Q: What does HSE06 on r²SCAN geometries give for an O atom (bonded to 3 In and 1 Zn; 2.69 Å from the defect) at an O vacancy holding one H (charge -1; as H on metal; the missing O was bonded to 1 In, 1 Ga and 1 Zn; nearest metals Ga at 1.9 Å, Zn at 1.9 Å, In at 2.2 Å, In at 3.5 Å and Ga at 3.5 Å) in non-crystalline In–Ga–Zn oxide with [In]:[Ga]:[Zn] = 2:1:2 (remark: such values missed their lab check; a learned potential made the glass; it may ionize in a larger cell; metals trap two of the electrons, and in HSE06 such forms are almost never as stable as charge +1)?
A: The ¹⁷O quadrupolar coupling constant C_Q is 1.74 MHz.

Q: What does r²SCAN-D4//ωB97X-D3(BJ) give for dissociative ionization of gas-phase SiHClI2 by electron impact to give SiHClI⁺ + I + 2e⁻ (remark: not checked against measurements)?
A: The 0 K thermochemical threshold energy is 10.62 eV.

Q: What does ωB97M-V//ωB97X-D3(BJ) give for the gas-phase dissociation InH3(NH3)⁺ (in loosely held pieces) → InH3⁺ (as loosely held pieces) + NH3 (remark: not checked against measurements)?
A: The dissociation energy at 0 K is 2.38 eV.

Task: estimate the RPBE//r²SCAN+rVV10 result for the reaction Hf* + 4 F* + 2 Ga(NMe2)3(g) → Hf vacancy + HfF2(NMe2)2(g) + 2 GaF(NMe2)2(g) at a top Hf atom (originally bonded to 6 F) on amorphous HfF4 (1.39 nm² cell) (remark: r2SCAN+rVV10 missed its lab check on which materials etch; one site of one small amorphous model).
Answer: overall energy of reaction per atom etched 1.32 eV

Q: What does PBEsol on r²SCAN+rVV10 geometries give for Y in place of Hf at the 180° domain wall on (100) in polar orthorhombic (Pca21) HfO2 (with the tetragonal pattern kept and the polar layers in register, charge -1, defect at (0.5, 0, 0.5) of the non-polar parent's cell, one defect per 51 Å² of wall) (remark: not checked against measurements; the fixed cell favours places midway through a step; uncorrected for its images' field, which can attract the wall)?
A: The Eb to the domain wall (positive if attractive) is 0.036 eV.

Q: What does HSE06 on r²SCAN geometries give for an O atom (bonded to 2 In and 1 Zn; to 2 In and 2 Zn without the defect; 2.53 Å from the defect) at an O vacancy (charge +2; the missing O was bonded to 2 In and 2 Zn; nearest metals In at 2.2 Å, Zn at 2.5 Å, Zn at 2.5 Å, In at 2.7 Å and In at 3.2 Å) in amorphous InZnO_x (In/Zn = 1/3) (remark: such values missed their lab check; a learned potential made the glass)?
A: The ¹⁷O quadrupolar coupling constant C_Q is 4.91 MHz.

Q: What does ωB97X-D3(BJ) give for gaseous GaEtCl⁻ (singlet, anion of: chloro(ethyl)gallium)?
A: The Hirshfeld partial charge on gallium is -0.11 e, the q_Hirshfeld(Et) is -0.40 e and the Hirshfeld partial charge on chlorine is -0.48 e.

Q: What does r²SCAN-D4//ωB97X-D3(BJ) give for the gas-phase dissociative electron attachment e⁻ + HfF4(NCMe) → HfF3(NCMe)⁻ + F (NCMe: acetonitrile) (remark: not checked against measurements)?
A: The 0 K thermochemical threshold energy is 5.29 eV.

Task: estimate the PW6B95-D3(BJ)//ωB97X-D3(BJ) result for the gas-phase oxidative addition Ni(CO)3 + NH3 → NiH(NH2)(CO)3 (remark: the same calculation in ωB97M-V missed its lab check on transition metals' reaction enthalpies; a species has a lower, rearranged form).
Answer: reaction enthalpy ΔHr (298 K) 155.6 kJ/mol

Q: What does r²SCAN + spin-orbit coupling + Boltzmann transport with a constant relaxation time give for AuLuSi in P-6m2 (crystal structure from r2SCAN) (remark: the same calculation in r2SCAN missed its lab check on Hall coefficients for a constant mean free path; the mean Hall coefficient's sign depends on the scattering that is assumed)?
A: The low-field ordinary Hall constant at 295 K for a field applied along the a direction (positive if hole-like) is 30.0 ×10⁻¹⁰ m³/C, the ordinary weak-field Hall coefficient at 295 K with the field along the c axis (negative for electron-like carriers) is 82.2 ×10⁻¹⁰ m³/C and the low-field ordinary Hall constant at 295 K, averaged over field directions (positive if hole-like) is 47.4 ×10⁻¹⁰ m³/C.

Q: What does HSE06 give for substitutional N on the O site complexed with a vacant O site in sapphire (Al2O3) (charge 0, spin 1/2, about C1 symmetry, nucleus: O with 4 Al at 1.85 to 1.97 Å, 3.26 Å from the atom with the most spin)?
A: The net p-electron spin within the atom's projector augmented-wave sphere is 0.013 electrons.

Task: estimate the HSE06 ΔSCF result for a Si atom (bonded to 4 O at 1.60 to 1.62 Å; 6.0 Å into the amorphous SiO2 from the interface) in a stack of relaxed-Si0.25Ge0.75(001)/SiO2 heterostructure (remark: atoms' shifts narrowly missed their lab check; one small model of the interface; the alloy is an ordered stand-in; the frozen core made Si's shifts 12% too large in test molecules; includes this model's interface dipole).
Answer: Si 2p binding energy shift relative to the average inside the Si0.25Ge0.75 layer 4.10 eV